Calculated properties

[SG4] BiKSSe in R3m, neutral Se-on-S antisite (SeS), pure-element reservoirs, 28-atom supercell (remark: doubtful: it includes the strain energy of another functional's geometry): formation energy = 0.00 eV